Simulation summary

Calculations on Ti4SnC2Bi (P-6m2) with r²SCAN yield a Ti 3d PDOS per atom integrated over occupied states of 2.9, an EF-referenced center of mass of the occupied Ti 3d partial DOS of -2.57 eV, a Sn 5s PDOS per atom integrated over occupied states of 1.5, an EF-referenced center of mass of the occupied Sn 5s partial DOS of -7.67 eV, a Sn 5p PDOS per atom integrated over occupied states of 2.9 and an EF-referenced center of mass of the occupied Sn 5p partial DOS of -3.36 eV.
Calculations on C17H18OS2 (Iba2, No. 45) with r2SCAN+rVV10 yield a S 3p PDOS per atom integrated over occupied states of 4.0 and a S 3p-band center vs. VBM (occupied states) of -2.24 eV.